Hf₂CSb [#194]
functional: DFT (r2SCAN)
shear modulus: 63.1 GPa
Young's modulus: 166 GPa

As₄Se₅ [#4]
functional: DFT (r2SCAN)
shear modulus: 3 GPa
Young's modulus: 8 GPa

Ru7B3 [P63mc]
functional: DFT (r2SCAN)
shear modulus: 117 GPa
Young's modulus: 312 GPa

CaHf(BO3)2 [R-3]
functional: DFT (r2SCAN)
shear modulus: 62 GPa
Young's modulus: 159 GPa

AuCd-type MoPt
functional: DFT (r2SCAN)
shear modulus: 149 GPa
Young's modulus: 383 GPa

La₃Al₂O₇ [#139]
functional: DFT (r2SCAN)
shear modulus: 107 GPa
Young's modulus: 271 GPa

Cu₂InS₃ [#43]
functional: r2SCAN+rVV10
shear modulus: 25 GPa
Young's modulus: 68 GPa

EuIr2P2 [P3221]
functional: DFT (r2SCAN)
shear modulus: 55 GPa
Young's modulus: 146 GPa

Mn6Si2B [P-62m]
functional: DFT (r2SCAN)
shear modulus: 104 GPa
Young's modulus: 248 GPa

MnPtSO₆ [#163]
functional: r2SCAN+U
shear modulus: 76 GPa
Young's modulus: 195 GPa

LiZn₃Ga [#11]
functional: DFT (r2SCAN)
shear modulus: 32 GPa
Young's modulus: 79 GPa

InAlSe3 [P61]
functional: r2SCAN+rVV10
shear modulus: 18 GPa
Young's modulus: 46 GPa

CsCd4P3 [P4/mmm]
functional: r2SCAN+rVV10
shear modulus: 20 GPa
Young's modulus: 51 GPa

AcPt₂In₄ [#62]
functional: DFT (PBEsol)
shear modulus: 36 GPa
Young's modulus: 96 GPa

AgMgInTe₃ [#8]
functional: r2SCAN+rVV10
shear modulus: 13 GPa
Young's modulus: 35 GPa

Zn₂HfO₄ [#12]
functional: DFT (r2SCAN)
shear modulus: 49 GPa
Young's modulus: 127 GPa

ScAg₂ [#139]
functional: DFT (r2SCAN)
shear modulus: 40 GPa
Young's modulus: 106 GPa

ScGa₂ [#74]
functional: DFT (r2SCAN)
shear modulus: 56 GPa
Young's modulus: 139 GPa

AgSbTe [#12]
functional: r2SCAN+rVV10
shear modulus: 17 GPa
Young's modulus: 43 GPa

Sc₄ZrN₅ [#139]
functional: DFT (r2SCAN)
shear modulus: 174 GPa
Young's modulus: 414 GPa

Co₂P₃O₁₀ [#2]
functional: r2SCAN+U
shear modulus: 24 GPa
Young's modulus: 61 GPa

HfTi₂N₄ [#227]
functional: DFT (r2SCAN)
shear modulus: 89 GPa
Young's modulus: 237 GPa

cadmium orthoarsenate (Cd₃(AsO₄)₂) [#14]
functional: r2SCAN+rVV10
shear modulus: 29 GPa
Young's modulus: 78 GPa

LuWO₄ [#2]
functional: r2SCAN+U+rVV10
shear modulus: 66 GPa
Young's modulus: 174 GPa